Computed values

r²SCAN gives Ba4MgZr5O15 in Cmmm, orthorhombic an electron effective mass of 0.89 m_e.